Compound  Symmetry  Case  Theory  Remark  Result
ScTi2AlO6  R3  on the lattice of ScTi2VO6  HSE06 hybrid DFT  -  magnetic moment 0.20 μ_B/atom
CoAuMnGe  F-43m  -  r2SCAN-L  -  magnetic moment 1.46 μ_B/atom
VPtS2Se2  Pm  -  HSE12s  -  largest local spin magnetic moment μ_spin 1.808 Bohr magnetons
In3Al3Ga4P4Sb6  Cm  -  HSE06 hybrid DFT  -  shortest Ga–X distance (X in the first shell) 2.369 angstrom; distance from gallium to the furthest atom in its first coordination sphere 2.634 angstrom
Cd5MgSe6  C222  -  GGA-PBEsol  -  volume per atom 27.9 Å³/atom
BeTe  F-43m  +0.8% biaxial strain in the (111) plane  LDA+SOC  -  harmonic average of the effective mass of holes over crystal directions 0.263 m_e
AuIrMo  P21/m  -  GGA-PBEsol  -  density of states N(E) averaged over approximately EF ± 0.2 eV 0.639 states/eV per atom; arithmetic mean of the Voigt and Reuss shear moduli 101.0 GPa; isotropic Young's modulus in the Voigt–Reuss–Hill (VRH) scheme 270.8 GPa; VRH Poisson's ratio 0.341; polycrystalline P-wave velocity 4.863 km/s; polycrystalline transverse sound velocity 2.391 km/s
Cs2PdSe2  Immm  -  GGA-PBEsol  -  harmonic average of the effective mass of holes over crystal directions 1.029 m_e
Nb3TaN4  P21/m  at 3 gigapascals  r2SCAN meta-GGA  -  density of states N(E) averaged over approximately EF ± 0.4 eV 0.311 states/eV per atom
Ru12YB6  R-3m  -  r2SCAN meta-GGA  -  density of states N(E) averaged over approximately EF ± 0.4 eV 0.684 states/eV per atom
C7H9NO2S  P1  -  HSE06+D3  -  computed band gap 5.20 eV
AgTeS2  Pmn21  (010) biaxial strain, ε∥ = +2%, ε⊥ = 0  HSE06 hybrid DFT  -  density of states N(E) averaged over approximately EF ± 0.2 eV 0.122 states/eV per atom; E_strained − E_unstrained 2.946 meV/atom; average of the two in-plane principal stresses (tension taken as positive) 0.878 GPa
Al2PdFe  P4/mmm  -  HSE06 hybrid DFT  -  C13 112.0 GPa; C33 323.0 GPa; C44 110.9 GPa; VRH Poisson's ratio 0.257; polycrystalline P-wave velocity 6.791 km/s; polycrystalline transverse sound velocity 3.883 km/s
Sc3Ga2Al3P8  Cmm2  +0.8% biaxial strain in the (001) plane  HSE06 hybrid DFT  -  computed smallest valence-to-conduction band gap at the same k-point 1.758 eV
CePd2Zn3  P6/mmm  -  GGA-PBEsol  -  volume per atom 17.0 Å³/atom
ZnIrCrTi  F-43m  uniaxial [001] strain of -3%, laterally clamped  optB88-vdW  -  magnetic moment 0.72 μ_B/atom
Pb2ZrCaO6  F-43m  -  HSE06 hybrid DFT  -  computed smallest valence-to-conduction band gap at the same k-point 4.188 eV; median of the optical transition energies 8.059 eV
Ga2In2SSe3  Pm  -  HSE06+D3  -  shortest S–X distance (X in the first shell) 2.375 angstrom; distance from sulfur to the furthest atom in its first coordination sphere 2.553 angstrom
SnAu2MgSe4  I-4  -  r2SCAN+SOC  -  volume per atom 26.8 Å³/atom
CsPbBr3  R-3c  -  r2SCAN meta-GGA  -  heat of formation -1.61 eV/atom
Mn3NbTi2  P4/mmm  under uniaxial strain of -2.25% in the [001] direction  MS-B86bl  doubtful: the k-mesh, or the interpolation on it, may be too coarse  density of states N(E) averaged over approximately EF ± 0.2 eV 0.969 states/eV per atom
Mg3Y3ZnSi2  P-62m  -  DFT-LDA  -  computed band gap 0.00 eV
Sr4GeSeBr2  P2/m  -  r2SCAN+D3(BJ)  -  heat of formation -1.83 eV/atom
Tl2CdZnF6  Fm-3m  -  r2SCAN meta-GGA  -  computed smallest valence-to-conduction band gap at the same k-point 4.475 eV